Simulation summary

r2SCAN+rVV10 predicts that wurtzite ZnO with Mn on 16.7% of the cation sites (stress-free, one quasi-random Zn40Mn8O48 cell) (remark: not checked against measurements) has an a of 3.248 Å and a lattice parameter c of 5.225 Å. DFT-r2SCAN gives interstitially incorporated Co in amorphous Al₃O₃N (charge -1, mean over cells' lowest sites) (remark: a learned potential made the glass) a QB(Co) of -0.48 e and a net magnetic moment (spin) of 2 μ_B. DFT-r2SCAN predicts that an O atom (bonded to 3 In and 1 Zn; 3.13 Å from the defect) at two interstitial H from a split H2 (charge 0; as one H on metal and a hydroxyl; the metals nearest to either H are Zn at 1.6 Å, Zn at 1.9 Å, Ga at 2.3 Å, Zn at 2.5 Å and In at 2.7 Å) in In-Ga-Zn oxide (amorphous, 3:1:2 metal atomic ratio) (remark: not checked against measurements; a learned potential made the glass; includes a lasting rearrangement of the glass; with the core hole its sign may differ) has an O 1s XPS binding energy shift (initial-state approximation) referenced to the mean of all O sites in the defect-free film of -0.16 eV and a ΔEB(O 1s, initial state) with respect to the same site in the defect-free cell of -0.30 eV. HSE06-D3//r2SCAN+rVV10 gives trisilylamine adsorbed on Si(100)-(2×1), with one F on each dimer atom (coverage 0.85 per nm², reacted: split into Si3NH8F (with F from the surface, unbound) and H (on Si), 1 Si-H bond opened) (remark: not checked against measurements; other products may be lower) an energy of reactive adsorption from the gas phase, negative for exothermic adsorption of -1.26 eV. r2SCAN with half a core hole predicts that an O atom (neighbours Ga at 1.85 Å (which has 4 O), Zn at 1.89 Å (4 O), In at 2.05 Å (5 O); 3.82 Å from the defect) at an O vacancy (charge +2; the missing O was bonded to 1 In and 2 Ga; nearest metals Ga at 1.7 Å, Ga at 2.1 Å, In at 2.8 Å, Zn at 3.0 Å and Ga at 3.4 Å) in In-Ga-Zn oxide (amorphous, 1:4:1 metal atomic ratio) (1 eV broadening, energy scale calibrated to ZnO's measured peak) (remark: such values missed their lab check; a learned potential made the glass) has a X-ray absorption peak energy Ep (O K edge, 5th of 5 peaks) of 547.1 eV. TASK on r2SCAN geometries predicts that the 3C polytype of SiC (F-43m) with sulfur substituting for 3.12% of the silicon at a dopant density of 1.5×10²¹ cm⁻³ (periodic array of neutral dopants, at the undoped r2SCAN lattice, site symmetry 3m, no spin-orbit coupling) (remark: not checked against measurements) has a calculated ⟨E⟩ − Ev of the impurity band in the bandgap of 1.34 eV, a calculated in-gap impurity band minimum (energy above the VBM) of 0.96 eV, a calculated in-gap impurity band maximum above the valence band edge of 1.48 eV, an electron occupancy of the impurity band in the bandgap of 100 %, a fraction of the in-gap impurity band localized on S of 25 % and a contribution of the atoms neighboring S to the in-gap impurity band of 37 %. r2SCAN+rVV10//rev-vdW-DF2 gives atomic N on acac-precovered Ir(111) (3.1 acac/nm²) (1.61 nm² cell, acac: acetylacetonate) (remark: the same calculation in rev-vdW-DF2 missed its lab check on clean surfaces; the layer rearranges into a lower form than its reference; the search may have missed a lower arrangement of the layer; the clean surface's cell may differ in width) a weakening of adsorption relative to the clean surface (positive if weaker) of 0.28 eV. DFT-HSE06 gives an O atom (bonded to 1 Al at 1.74 Å and 1 Zr at 1.89 Å with an angle of 126°; bonded to the added Al; 0.5 Å into the orthorhombic Hf0.5Zr0.5O2 from the interface) at an O vacancy with 2 Al in place of Hf and Zr beside it (charge -2; 1.0 Å into the orthorhombic Hf0.5Zr0.5O2 from the interface) in a stack of orthorhombic Hf₀.₅Zr₀.₅O₂(100)/amorphous SiO₂ stack (remark: one small model of the interface; the alloy is an ordered stand-in) a ground-state intrinsic atomic orbital (IAO) charge on the oxygen atom of -0.80 e. r2SCAN on HSE06 geometries gives the B_Al-Li_Al associate in aluminum nitride (charge -1, spin 1/2, about C1 symmetry, nucleus: N with 1 B at 1.67 Å and 3 Al at 1.93 to 1.94 Å, 2.5 Å from the atom with the most spin) (remark: in a test radical the isotropic part was over 25% off the all-electron value) an a_iso(¹⁴N) of 16.8 MHz and a dipolar hyperfine coupling T of ¹⁴N (A∥ = A_iso + 2T) of 5.16 MHz. r2SCAN ΔSCF gives Be on Ga's site next to Te on As's site in CuAu-I ordered InGaAs2 in P-4m2 (In and Ga in alternate (001) planes (the real alloy is mostly random), charge 0, atom: Be with 3 As at 2.27 to 2.29 Å and 1 Te at 2.56 Å, part of the defect) (remark: such values missed their lab check, which had only other elements; one k-point can split like atoms by about 0.3 eV; functionals differ on Be's initial-state shifts) a Be 1s initial-state CLS vs. Be_Ga (q = -1) of 0.36 eV and a core-hole screening contribution to the Be 1s binding-energy shift with respect to substitutional Be_Ga with charge -1 of 0.07 eV. DFT-r2SCAN gives the F_C-Ti_Si associate in 4H-silicon carbide (4H polytype, charge +1, on the C site with 4 Si at 1.88 to 1.90 Å and the Si site with 4 C at 1.88 to 1.89 Å) a mean Bader charge on 3 Si atoms at 3.6 Å from the defect centre of 2.74 e, a mean Bader charge on 2 C atoms at 3.7 Å from the defect centre of -2.74 e and a mean Bader charge on 2 Si atoms at 4.9 Å from the defect centre of 2.71 e. HSE06 on r2SCAN geometries gives bulk SnO₂ (P42/mnm) in which V substitutes for 4.17 mol% of the Sn (dopant density 1.1×10²¹ cm⁻³) (periodic array of neutral dopants, at the undoped r2SCAN lattice, no spin-orbit coupling) (remark: not checked against measurements) a Ē_d,maj − EV of the lowest V d level in the CB of 3.67 eV, an onset of the lowest majority-spin V d-derived states in the conduction band above the VBM of 3.54 eV, a top of the lowest V d level in the majority-spin channel of the conduction band above the valence band maximum of 3.80 eV, an occupancy of the lowest majority-spin V d resonance in the conduction band of 0.0 % and a share on V of the lowest majority-spin V d level in the conduction band of 83 %. DFT-r2SCAN gives interstitial P in OsAl in Pm-3m (most stable site, P next to 2 Al and 4 Os, P taken from PH3 with release of H2) (remark: not checked against measurements) an E_sol (no ZPE) of 3.71 eV and a ZPE-corrected solution energy of 3.57 eV. r2SCAN + T-matrix and Boltzmann transport gives the Siᵢ defect in gallium arsenide (neutral, 1e20 defects/cm³) (remark: this method missed its lab check; its structure depends on the supercell's size) an average phonon-defect relaxation rate 1/τ at 0.5 THz, force-constant change only of 1.0 ns⁻¹, an average phonon-defect relaxation rate 1/τ at 1 THz, force-constant change only of 93 ns⁻¹, an average phonon-defect relaxation rate 1/τ at 1.5 THz, force-constant change only of 61 ns⁻¹, an average phonon-defect relaxation rate 1/τ at 2 THz, force-constant change only of 86 ns⁻¹, an average phonon-defect relaxation rate 1/τ at 3 THz, force-constant change only of 89 ns⁻¹ and an average phonon-defect relaxation rate 1/τ at 4 THz, force-constant change only of 50 ns⁻¹. rev-vdW-DF2 gives the band of the O-C stretch of CH3 bonded to O (the 2nd highest in wavenumber of 3 such; one mode per cell) at the reacting site before the step O-Hf(OMe)3* + H2O → O-Hf(OH)(OMe)2* + MeOH (earlier: Hf(OMe)4 monomer binds at O-H and loses OMe as MeOH) on low-cristobalite SiO₂(101) (single-silanol coverage: 4.9 nm⁻²) (1.6 nm² cell) (remark: such values missed their lab check in r2SCAN+rVV10) a ν̃_harm of 1075 cm⁻¹. RPBE gives beryllium oxide in P6₃mc (wurtzite structure, in tension along [10-10], other stresses relaxed) a true stress at 13.8% elongation of 30.7 GPa and a true stress at 15% elongation of -9.03 GPa. DFT-HSE06 gives Eu-doped polar orthorhombic ZrO₂ (Pca2₁) with Eu on 12.5% of cation sites and charge-compensating vacancies on 3.12% of O sites (stress-free, one quasi-random Zr28Eu4O62 cell) (remark: not checked against measurements; a more distorted form of the stress-free polar phase is lower) an a of 5.298 Å, a b of 5.111 Å and a lattice parameter c of 5.169 Å. DD-PBE0 on HSE06 geometries gives the Mg_Al-V_Al associate in θ-alumina (charge -1, spin 3/2, on the Al site with 4 O at a mean 1.77 Å and the Al site with 6 O at a mean 1.93 Å, about Cs symmetry, nucleus: Al with 6 O at 1.80 to 1.99 Å, part of the defect, 6.25 Å from the atom with the most spin) (remark: the ground state is unsure; the isotropic part lacks core polarization) an isotropic ²⁷Al HFCC of -4.91 MHz and a ²⁷Al dipolar hyperfine coupling b (A∥ = a_iso + 2b) of 0.26 MHz. r2SCAN ΔSCF on r2SCAN+rVV10 geometries gives a C atom (in C5H4; bonded to H and 2 C, and to 2 W of the surface; one of 2 alike) of the adsorbed product of the step C5H5* → C5H4* + H* (earlier: Cp is adsorbed alone) on uncovered (110) face of tungsten (coverage 0.88 per nm²) (remark: not checked against measurements; the product may have lower forms) a core-level C 1s binding-energy shift (relative to C bonded to H and 2 C in gaseous CpH, C-C 1.35 to 1.46 Å, after adding the adsorbate-free surface's work function) of -0.59 eV, an initial-state part of the C 1s shift (relative to C bonded to H and 2 C in gaseous CpH, C-C 1.35 to 1.46 Å, after adding the adsorbate-free surface's work function) of 2.56 eV and a final-state (screening) part of the C 1s shift (relative to C bonded to H and 2 C in gaseous CpH, C-C 1.35 to 1.46 Å, after adding the adsorbate-free surface's work function) of -3.15 eV. harmonic transition-state theory on rev-vdW-DF2 predicts that Co(CH₃N(CH₃)CH₂CHN(CH₃)CH₃)Cl₂(ad) → CoCl₂(ad) + CH₃N(CH₃)CH₂CHN(CH₃)CH₃(ad) on CoSi₂(111) (Si-terminated) (remark: this method missed its lab check on barriers) has a log₁₀(k_−1/s⁻¹), reverse step, per site with θ = 1 for each reacting adsorbate, T = 300 °C of 9.1. RPBE gives the Σ7 (321)[-111] symmetric tilt grain boundary in bcc Mo (pulled along its normal at 0 K with the lateral lattice held, 30-site bicrystal 2.7 Å across at its narrowest with boundaries 13 Å apart, 450 eV cutoff, strain counted from the clean bicrystal's length, tension positive) (remark: not fully relaxed) a normal stress at 18% strain of 13.6 GPa. DFT-PBEsol predicts that the band of the C-C stretch of CH bonded to two C and Ru (mixed with the bend of CH bonded to two C and Ru; the 5th highest in wavenumber of 5 such; one mode per cell) at the reacting site after the step RuCp2 → Ru(C5H5)* + C5H5* on uncovered (0001) face of ruthenium (1.0 nm² cell) (remark: the product may have lower forms) has a mean length of the bonds involved in the stretch of 1.471 Å. DFT-r2SCAN gives F on O's site in amorphous Ga-Zn oxide (Ga:Zn = 5:1) (at an O site originally bonded to Ga at 1.90 Å, Ga at 1.92 Å, Zn at 2.01 Å, Zn at 2.12 Å) (remark: a learned potential made the glass; not checked against measurements; one site in one model; includes a lasting rearrangement of the glass) a Fermi level, counted upwards from the conduction band minimum, at which the ion takes two electrons and parts into a neutral O vacancy and a distant ion (charge +1) of 0.61 eV. DFT-r2SCAN predicts that Tc on Mg's site in MgO in Fm-3m (net spin 2 μB at charge +3 and 3 μB at charge +2) (remark: one charge would lose its carrier to a band; such energies were too low in their lab check) has an Eem for electron capture at q = +3 (vertical, if radiative) of 5.06 eV and a vertical absorption energy for exciting a valence band electron to the defect at charge +3 of 0.63 eV.